First-principles data

Within rev-vdW-DF2, a 5-atom Pd cluster on α-cristobalite SiO2(101) with 4.9 F per nm² (lowest form found, unreacted with the surface) (remark: the same calculation in r2SCAN+rVV10 missed its lab check; includes a change of depth between the clusters) is found to have an energy to split into adsorbed clusters of 3 and 2 atoms of 3.33 eV.
a supported cluster of 5 molybdenum atoms on bare β-Si₃N₄(0001) (lowest-energy isomer identified, without surface reaction) was studied in rev-vdW-DF2 (remark: the same calculation in r2SCAN+rVV10 missed its lab check; an atom lies within the surface; includes a change of depth between the clusters; the surface is metastable, as it has a lower form), where its energy to split into adsorbed clusters of 3 and 2 atoms equals -1.71 eV.